ordered Ge0.5Si1.5C3 in Cm by GGA-PBE (remark: doubtful) → lattice constant b 2.708 Å
PbGe7 in P3m1, Al dopant on a Ge site (site 1 of 7), 1/28 substitution by GGA-PBEsol → lattice constant a 4.096 Å, lattice constant c 13.67 Å, mean distance from the doped site to its 4 nearest neighbours 2.470 Å, change in volume per atom -0.037 %